DFT results

Within PBEsol on rescaled r²SCAN geometries, one P atom captured by the Al monovacancy in AlTi₂C [P6₃/mmc] (remark: not checked against measurements) is found to have a log10 of the vacancy-to-host-atom ratio at which half of the phosphorus is trapped at 100 °C of -47.2, a log10 of the vacancy-to-host-atom ratio at which half of the phosphorus is trapped at 400 °C of -26.6 and a log10 of the vacancy-to-host-atom ratio at which half of the phosphorus is trapped at 800 °C of -17.1.
One P atom captured by the Al monovacancy in AlOs [Pm-3m] was studied in DFT-r2SCAN (remark: not checked against measurements; the lone vacancy reconstructs, with one Os atom moved from its own site to a site of Al), where its log10 of the vacancy-to-host-atom ratio at which half of the phosphorus is trapped at 100 °C equals -88.2, its log10 of the vacancy-to-host-atom ratio at which half of the phosphorus is trapped at 400 °C equals -48.8 and its log10 of the vacancy-to-host-atom ratio at which half of the phosphorus is trapped at 800 °C equals -30.5.
One P atom captured by the Al monovacancy in AlTiN₂ [I4₁/amd] was studied in r²SCAN+rVV10 on rescaled r²SCAN geometries (remark: not checked against measurements; the small cell strains the interstitial, raising its energy; the lone vacancy reconstructs, with one Ti atom moved from its own site to a site of Al), where its log10 of the vacancy-to-host-atom ratio at which half of the phosphorus is trapped at 100 °C equals -52.2, its log10 of the vacancy-to-host-atom ratio at which half of the phosphorus is trapped at 400 °C equals -29.1 and its log10 of the vacancy-to-host-atom ratio at which half of the phosphorus is trapped at 800 °C equals -18.4.